DFT results

compound	system	theory	remark	result
unsupported (010) nanosheet comprising 8 cationic layers of antipolar Pbca-Hf0.5Zr0.5O2	bare slab with cations ordered in alternating Hf and Zr planes, Miller indices for a 10.0 × 5.2 × 5.1 Å cell	r2SCAN+rVV10	not checked against measurements	interplanar spacing of cation planes 1 and 2, indexed from the surface with the higher vacuum energy level 2.516 Å; interplanar spacing of cation planes 2 and 3, indexed from the surface with the higher vacuum energy level 2.632 Å; interplanar spacing of cation planes 3 and 4, indexed from the surface with the higher vacuum energy level 2.622 Å; interplanar spacing of cation planes 4 and 5, indexed from the surface with the higher vacuum energy level 2.621 Å; interplanar spacing of cation planes 5 and 6, indexed from the surface with the higher vacuum energy level 2.615 Å; interplanar spacing of cation planes 6 and 7, indexed from the surface with the higher vacuum energy level 2.641 Å
unsupported (-111) nanosheet comprising 8 cationic layers of m-HfO2 (P21/c)	lattice relaxed parallel to the surface, original as-cut areas, both faces bare	r2SCAN+rVV10	not checked against measurements	mean interplanar spacing of cation planes 1 and 2 over both film surfaces, indexed from each surface inwards 3.160 Å; mean interplanar spacing of cation planes 2 and 3 over both film surfaces, indexed from each surface inwards 3.150 Å; mean interplanar spacing of cation planes 3 and 4 over both film surfaces, indexed from each surface inwards 3.148 Å; mean interplanar spacing of cation planes 4 and 5 over both film surfaces, indexed from each surface inwards 3.147 Å
Pca2_1 ZrO2 (010) slab in vacuum (6 cation layers)	c as the polar axis, uptake of 1 NH3 per surface in a 27 Å² cell	r2SCAN+rVV10	not checked against measurements	mean interplanar spacing of cation planes 1 and 2 over both film surfaces, indexed from each surface inwards 2.284 Å; mean interplanar spacing of cation planes 2 and 3 over both film surfaces, indexed from each surface inwards 2.712 Å; mean interplanar spacing of cation planes 3 and 4 over both film surfaces, indexed from each surface inwards 2.339 Å